Crystal & Space group & Theory & Result \\
\hline
SrZnSn & P63/mmc & r²SCAN & partial DOS of Sr 4d states at E$_{F}$ per eV and Sr atom 0.23; partial DOS of Zn 3d states at E$_{F}$ per eV and Zn atom 0.001; partial DOS of Sn 5s states at E$_{F}$ per eV and Sn atom 0.001; partial DOS of Sn 5p states at E$_{F}$ per eV and Sn atom 0.058 \\
barium chromium nitride Ba$_{3}$CrN$_{4}$ & #62 & HSE06 & computed minimum direct energy gap 2.65 eV; bandgap calculated with spin–orbit coupling (SOC) 2.65 eV \\
PaIrSn intermetallic & #216 & r2SCAN shifted to the HSE06 gap & 589 nm absorption coefficient due to k-conserving transitions 44 per μm; η$_{max}$ of an ideal 0.5 μm thick solar cell (direct transitions only) 24.6 % \\
Au$_{6}$InO$_{8}$Cl & #225 & r²SCAN & reflectance at a wavelength of 450 nm 29 %; reflectance at a wavelength of 550 nm 17 %; reflectance at a wavelength of 633 nm 13 %; reflectance at a wavelength of 650 nm 14 % \\
monoclinic Bi2CeSe6Tl3 & C2/m, monoclinic & r2SCAN+rVV10 & average volume per atom 30.0 Å³ per atom \\
cesium calcium zinc oxide Cs$_{2}$CaZn$_{2}$O$_{4}$ & #12 & r²SCAN & average Cs Bader charge 0.81 e; average Ca Bader charge 1.55 e; average Zn Bader charge 1.17 e; average O Bader charge -1.37 e \\
Zn$_{2}$Al$_{2}$Sn intermetallic & #139 & r²SCAN & electronic density of states N(E$_{F}$) with SO coupling 0.38 per eV per atom \\
FeRuRh$_{3}$ intermetallic & #11 & r²SCAN & DOS(E$_{F}$) 0.92 per eV per atom \\
CsTi(C2O4)2·5H2O & P21/m & r2SCAN+U+rVV10 & E$_{VBM}$ − E$_{VBM}$(opposite spin) 1.84 eV; CBM offset between the two spin channels 0.14 eV \\
scandium hafnium gallium nitride Sc$_{2}$Hf$_{4}$Ga$_{3}$N$_{3}$ & #15 & r²SCAN & average Sc Bader charge 1.57 e; average Hf Bader charge 1.60 e; average Ga Bader charge -1.17 e; average N Bader charge -2.00 e \\
Sc$_{3}$ZnIn$_{2}$ intermetallic & #123 & r²SCAN & compression modulus 76 GPa \\
copper silver sulfide CuAg$_{4}$S$_{2}$ & #166 & r²SCAN & unscreened Drude plasma energy 3.46 eV; minimum Drude plasma frequency over polarization directions 3.25 eV; ħω of the lowest plasmon 0.98 eV; optical transparency window width ΔE above the plasmon 0.00 eV; solar absorptance α$_{s}$ (opaque) 66 %; light transmittance τ$_{v}$ of a 10 nm layer 48 % \\
CaYAu$_{4}$ intermetallic & #38 & r²SCAN & minimum yttrium–gold bond distance d$_{min}$ 2.94 Å; Au–Au nearest-neighbor distance 2.95 Å; minimum calcium–gold bond distance d$_{min}$ 2.97 Å \\
La$_{5}$Al intermetallic & #65 & r²SCAN & DOS(E$_{F}$) 1.17 per eV per atom \\
CaLa2Se4 & P2/m & r2SCAN+rVV10 & average volume of calcium atoms by Bader partitioning 14.4 Å3; average volume of lanthanum atoms by Bader partitioning 22.0 Å3; average volume of selenium atoms by Bader partitioning 39.9 Å3 \\
PbReO$_{4}$F & #12 & r2SCAN+rVV10 & effective electron mass at 12° to the [10$\bar{1}$] direction 1.4 m0; effective electron mass at 4° to the [101] direction 2.8 m0; effective electron mass in the b direction 4.0 m0 \\